First-principles data

PBEsol predicts that Na2Se5 (C2/m) has a formation energy per atom of -0.48 eV/atom.
LDA predicts that In4AsN2P (Cm, monoclinic) has a formation energy per atom of -0.03 eV/atom.
MACE-MPA-0 (machine-learned potential) gives HfAuZn2 (F-43m) a formation energy per atom of -0.29 eV/atom.
PET-OMAD-S (machine-learned potential) gives Mg4SSeTe2 (P3m1, trigonal) a formation energy per atom of -1.04 eV/atom.
HSE06 gives CGe2Pb3Si2 (Cm, monoclinic) a formation energy per atom of 0.57 eV/atom.
MACE-MPA-0 (machine-learned potential) predicts that PbSn2ZnS4 (Cm) has a formation energy per atom of -0.51 eV/atom.
rev-vdW-DF2 predicts that ordered WS1.5Te0.5 (Pm, monoclinic) has a formation energy per atom of -0.72 eV/atom.
optB88-vdW gives ScCu2Al (Fm-3m, cubic) a formation energy per atom of -0.45 eV/atom.
RPA@r2SCAN predicts that PdCuSi2 (P4/mmm, tetragonal) has a formation energy per atom of 0.06 eV/atom.
r²SCAN gives Ti3Zn2In (Cmmm, orthorhombic) a formation energy per atom of -0.26 eV/atom.
MACE-MPA-0 (machine-learned potential) predicts that Mg3Sc2Fe (P4/mmm, tetragonal) has a formation energy per atom of -0.10 eV/atom.
PET-OMAD-S (machine-learned potential) gives Au2Al (C2/m, monoclinic) a formation energy per atom of -0.32 eV/atom. In the lab, Au2Al (γ) shows a formation enthalpy of -0.3617 eV/atom.
PBEsol+D3 predicts that AuInSTe (I212121, orthorhombic) (remark: doubtful: it includes the strain energy of another functional's geometry) has a formation energy per atom of -0.21 eV/atom.
MS-B86bl gives Sr3Al2As4 (C2/c, monoclinic) (remark: doubtful: it includes the strain energy of another functional's geometry) a formation energy per atom of -1.00 eV/atom.
PBEsol gives MgSn5 (Cmmm, orthorhombic) a formation energy per atom of -0.06 eV/atom.
rSCAN predicts that NaSrAlH6 (F-43m, cubic) has a formation energy per atom of -0.39 eV/atom.
r²SCAN predicts that SrPt2Cu3 (P6/mmm, hexagonal) has a formation energy per atom of -0.38 eV/atom.
PET-OMat-S (machine-learned potential) predicts that NaAuBaSe2 (P2/c) has a formation energy per atom of -1.22 eV/atom.
HSE06 gives ZnCdHgO3 (P1) a formation energy per atom of -0.87 eV/atom.
PBEsol predicts that InAl2P3 (Pmn21) has a formation energy per atom of -0.44 eV/atom.
PBEsol gives Y2AgAl7 (P-4m2, tetragonal) a formation energy per atom of -0.30 eV/atom.
r²SCAN predicts that Ni2AuCu (Cmmm, orthorhombic) has a formation energy per atom of 0.14 eV/atom.
vdW-DF-C09 gives BaIr2Ru (R3m, rhombohedral) (remark: doubtful: it includes the strain energy of another functional's geometry) a formation energy per atom of 0.21 eV/atom.
HSE06 gives ZrMoTi2Si4 (Pm) (remark: doubtful: it includes the strain energy of another functional's geometry) a formation energy per atom of -0.70 eV/atom.
HSE06 gives NbZnIn2 (P4/mmm) a formation energy per atom of 0.03 eV/atom.
HSE06 predicts that Al6PAs4Sb (P3m1) has a formation energy per atom of -0.56 eV/atom.
optB86b-vdW predicts that Ta2CSn (R-3m, rhombohedral) has a formation energy per atom of -0.37 eV/atom.
TPSS predicts that Li2CdSnSe2Te2 (C2) has a formation energy per atom of -0.71 eV/atom.
PET-OMat-S+D3(BJ) (machine-learned potential) gives Co2P2SeS (P21) a formation energy per atom of -0.62 eV/atom.
GAM predicts that TaNbCN (P-3m1, trigonal) has a formation energy per atom of 0.03 eV/atom.
PBEsol predicts that KMg4PAs2 (P4/mmm, tetragonal) has a formation energy per atom of -0.62 eV/atom.
optB88-vdW predicts that IrCu2 (P-3m1) has a formation energy per atom of 0.06 eV/atom.